First-principles data

CsMgNaPb in #40 by r2SCAN meta-GGA => N(E) within ~0.2 eV of EF 0.290 states/eV per atom
C2Cl6Zn in #14, P = 2 GPa by r²SCAN+D3(BJ) => calculated band-gap energy 3.47 eV
CsAgPdSe2 in Imm2, on the lattice of CsKPdSe2 by HSE06 hybrid DFT => calculated band-gap energy 0.70 eV
Ge2N4Si in #122, +2% uniaxial deformation along [001], cell otherwise fixed by r2SCAN meta-GGA (remark: doubtful: two programs disagree under PBEsol) => strain energy Es 4.347 meV atom⁻¹